| compound | space group | system | functional | result |
|---|---|---|---|---|
| Cd2PbSeTe2 (010) | Cm, no. 8 | film thickness 6.8 Å | DFT-HSE06 | E_vac − E_VBM 5.38 eV |
| NiIr3Si2 | Pmc2_1, no. 26 | germanium substituting for silicon (Ge_Si) (next to 9 Ir and 1 Ni), substituted fraction x = 1/8 | DFT-r2SCAN | density of states within about 0.4 eV of the Fermi energy 0.554 states/eV per atom |
| Fe11Si5 | Pm-3m, no. 221 | bismuth substituting for iron (Bi_Fe) (next to 8 Fe), substituted fraction x = 1/22 | DFT-PBEsol | substitution energy 4.17 eV |
| scheelite scandium vanadate (001) | - | film thickness 5.3 Å | DFT-PBEsol | surface energy γ 0.58 J m⁻² |
| LiO2 | Pa-3 | (001) surface, 9.6 Å film | rev-vdW-DF2 | electron affinity χ 4.87 eV |
| CaK2Br4 (100) | C2/m, no. 12 | film thickness 18.3 Å | r2SCAN+D3(BJ)-ATM | electron affinity χ 1.32 eV |
| GaCo3Sc2 | R-3m, no. 166 | titanium substituting for scandium (Ti_Sc), substituted fraction x = 1/8 | DFT-HSE06 | density of states within about 0.4 eV of the Fermi energy 0.517 states/eV per atom |
| Cu2Rh4Ir | Imm2, no. 44 | - | PET-OMAD-S (machine-learned potential) | compression modulus 260 GPa |
| zircon-type terbium vanadate | - | - | DFT-HSE06 | maximum atom-resolved spin moment 5.922 Bohr magnetons |
| VMo4GeSi2 | I4/mcm | (101) surface, 4.3 Å film | BLYP | density of states within about 0.2 eV of the Fermi energy 0.621 states/eV per atom |
| CdHg2S2Se | C2 | Br substituting for Se, 1 in 4 | r2SCAN+D3(BJ) | unit-cell edge length a 6.995 Å; lattice parameter b 4.175 Å; cell parameter along the c axis 9.843 Å; doped-site bond distance d_avg, averaged over the 2 nearest neighbours 2.752 Å; relative change in mean atomic volume -1.459 % |
| NbTi2B4 (100) | Immm, no. 71 | film thickness 7.6 Å | r2SCAN+SOC | calculated bandgap 0.00 eV |